Simulation summary

Sc₂IrO₆ [P4₂/mnm], neutral missing oxygen atom (site 1 of 2), 36-atom cell, from the pure elements by r2SCAN => E_form 2.59 eV
ordered Hf₀.₇₅Zr₀.₂₅S₁.₂₅Te₀.₇₅ [Pm], neutral missing sulfur atom (site 1 of 5), 24-atom cell, from the pure elements by PET-OMat-S (machine-learned potential) (remark: doubtful: it includes the strain energy of another functional's geometry) => E_form 3.81 eV
NbNi2Si2 [I4/mmm], neutral Nb-on-Ni antisite, 25-atom cell, from the pure elements by HSE06 (remark: doubtful: it includes the strain energy of another functional's geometry) => E_form 2.49 eV
ordered CuIn₀.₅Al₀.₅SSe [C2], neutral missing aluminum atom, 32-atom cell, from the pure elements by r2SCAN => E_form 3.79 eV
Ti2WRu [P4/mmm], neutral Ru-on-W antisite, 32-atom cell, from the pure elements by PBEsol => E_form -1.44 eV
Mg3RhPt2In3 [P31m], neutral In-on-Pt antisite, 54-atom cell, from the pure elements by r2SCAN (remark: doubtful: it includes the strain energy of another functional's geometry) => E_form 1.37 eV
ordered Sn₀.₀₆₂₅Ge₀.₇₅Si₀.₁₈₇₅ [P3m1], neutral missing germanium atom (site 11 of 12), 64-atom cell, from the pure elements by PBEsol (remark: doubtful) => E_form 2.19 eV
Co₂AlSi [Fm3̄m], neutral silicon on the cobalt site, 32-atom cell, from the pure elements by r2SCAN+rVV10 => E_form 3.05 eV